Computed values

## amorphous SiO2 with 4.1×10¹⁴ OH/cm², reaction O-H* + WCl5 → O-WCl4* + HCl at a full inhibitor layer of (dimethylamino)trimethylsilane (bound by SiMe3(NMe2) + H* → SiC3H9* + C2H7N; 2.8 per nm²), lateral cell area: 1.45 nm²
optB88-vdW//r²SCAN+rVV10 results
remark: not checked against measurements; one patch of a glass that a learned potential made; the slab has a lower form
transition-state energy (relative to the separated reactants): 1.54 eV
activation barrier (from the adsorbed state): 2.27 eV
shift of the transition-state energy by the inhibitor (inhibited less uninhibited surface, each at its best site): 2.08 eV
reaction energy (from the separated reactants to the adsorbed products): 0.98 eV
reaction energy (from the separated reactants to the separated products): 0.29 eV